DFT results

With optB86b-vdW, we obtain for a freestanding sheet of lithium hexachloroiridate(IV) (Li2IrCl6) (R-3, No. 148) (2L) a work function of 7.02 eV.
With DFT (r2SCAN), we obtain for Cs2RbNa15As6 (P31m) an onset of strong absorption (10 per μm) of 1.734 eV, a reflectance at 589 nm of 30.47 %, a refractive index at 589 nm of 3.040, an extinction coefficient at 589 nm of 1.080, a refractive index at 193 nm of 0.819 and an extinction coefficient at 193 nm of 1.315.
With hybrid DFT (HSE06), we obtain for In3AlN4 (Pmm2) a calculated widest gap near the Fermi level of 1.305 eV and a calculated gap between filled and empty levels of 1.305 eV.
Calculations on neutral Al_W in AlCrFeW (F-43m, No. 216) (32-site supercell, all Δμ = 0 relative to the elemental phases) with DFT (LDA) (remark: doubtful: it includes the strain energy of another functional's geometry) yield a defect formation energy of -0.13 eV.
With HSE12s, we obtain for a thin (001)-oriented layer of GeHfNb2 (approximately 8 Å thick, indexed in the unit cell of the ordered structure) a density of states within about 0.2 eV of the Fermi level of 0.754 states/eV per atom.
Calculations on In6PAs5 (Cm) with DFT (r2SCAN) yield a density of 5.407 g/cm³, a mean distance to the nearest neighbour of 2.609 Å, a lattice constant a of 7.439 Å, a lattice constant b of 12.88 Å, a lattice constant c of 7.439 Å and a β of the conventional cell of 109.5 °.
Calculations on AgAuCoSn2 (P3m1, No. 156) with PBEsol+DMFT yield a largest lasting moment of a d shell in the paramagnet of 0.243 μB and a largest instantaneous moment of a d shell of 1.404 μB.
With LDA+U, we obtain for Cd_Sc in scandium orthoniobate (ScNbO4) (C2/m, No. 12) (on 1 of 6 sublattice sites) a net spin moment of the cell of 1 μB and a largest spin moment on one atom of 0.384 μB.
Calculations on Pb2Sn2SeSTe2 (Pmm2) with MS2 yield an energy of formation of -0.36 eV per atom.
Calculations on Cu3BiS4 (I-42m) with HSE03 yield a density of states within about 0.4 eV of the Fermi level of 0.318 states/eV per atom.
With DFT (r2SCAN), we obtain for neutral V_Ni in La2Ni2Sn (P4/mbm, No. 127) (30-site supercell, all Δμ = 0 relative to the elemental phases) a defect formation energy of 0.16 eV.
Calculations on Se_Te (site 4 of 4) in ordered CdS0.125Te0.875 (Amm2, No. 38) (on 1 of 14 sublattice sites) with DFT (r2SCAN) yield a lattice constant a of 9.158 Å, a lattice constant b of 9.157 Å, a lattice constant c of 12.78 Å, a mean distance from the doped site to its 4 nearest neighbours of 2.679 Å and a change in volume per atom of -1.217 %.
Calculations on P_Ge (site 2 of 8) in Ge2Si (P1, No. 1) (on 1 of 16 sublattice sites) with hybrid DFT (HSE06) yield a calculated widest gap near the Fermi level of 0.469 eV and a calculated gap between filled and empty levels of 0.000 eV.
Calculations on BiMg6Sn5(001) surface (Immm, No. 71) (14.5 Å thick) with PET-OMat-S (machine-learned potential) yield a surface energy of 0.43 J/m².
Calculations on Ag_Mn (site 4 of 4) in elemental manganese (Mn) (I-43m, No. 217) (on 1 of 29 sublattice sites) with DFT-PBEsol (remark: doubtful: the cells may be in different spin or electronic states, so their differences needn't come from the stated change) yield a substitution energy of 2.71 eV.
Calculations on CdHgTe4Zn2 (I-42m, No. 121) with DFT-PBEsol yield a hole mass (harmonic mean over directions) of 0.101 m_e.
Calculations on Al_Sn in MoReS8Sn2 (P-6m2, No. 187) (with 12.5% aluminum) with r²SCAN+D3(BJ) yield a density of states within about 0.4 eV of the Fermi level of 0.194 states/eV per atom.
With DFT (r2SCAN), we obtain for Se_C in CCrGaNb (P63mc, No. 186) (on 1 of 8 sublattice sites) a lattice constant a of 3.096 Å, a lattice constant c of 12.74 Å, a mean distance from the doped site to its 6 nearest neighbours of 2.418 Å and a change in volume per atom of 3.738 %.
With DFT (r2SCAN), we obtain for Pd_Pb in rock-salt lead monoselenide (on 1 of 16 sublattice sites) (remark: doubtful: the moment doesn't fit the electron count, so bands are partly filled on this k-mesh) a net spin moment of the cell of 1.25 μB and a largest spin moment on one atom of 0.695 μB.
Calculations on the (001) surface of MnNiP (P4/nmm) (11.6 Å film) with PBEsol+DMFT yield a calculated band gap of 0.00 eV.
With vdW-DF3-opt1, we obtain for Rh5Ru4(110) surface (I4/mmm, No. 139) (11.3 Å thick) a density of states within about 0.2 eV of the Fermi level of 1.319 states/eV per atom.
Calculations on AsCdGeP(010) surface (Cc, No. 9) (4.1 Å thick) with DFT-PBEsol yield an ionization potential of 5.47 eV.
With hybrid DFT (HSE06), we obtain for CdPb4S5 (I4/m, No. 87) a mean electron mass of 0.22 electron masses.
With DFT (r2SCAN), we obtain for AlN3SiSr (P21, No. 4) a lattice constant a of 5.692 Å, a lattice constant b of 5.160 Å and a lattice constant c of 5.726 Å.